{"formula": "Hf(MeCp)2Me(OMe) adsorbed on bare Ru(0001)", "case": "coverage 0.63 per nm², intact", "xc": "r2SCAN+rVV10", "remark": "partly dissociated, with a bond stretched by over 18%; at best metastable, as a reacted form is lower in r2SCAN+rVV10", "net Bader charge of the adsorbate [e]": -0.10, "ΔΦ_ads [eV]": -1.47}
{"formula": "CO on Mo(110) with 10.7 preadsorbed N atoms per nm²", "case": "1.12 nm² cell", "xc": "rev-vdW-DF2", "remark": "the layer has a lower arrangement that the search missed", "net Bader charge of the adsorbate [e]": -0.22, "work-function difference between the surface with and without the adsorbate [eV]": 0.05, "highest adsorbate normal-mode frequency (harmonic approximation) [cm-1]": 1988}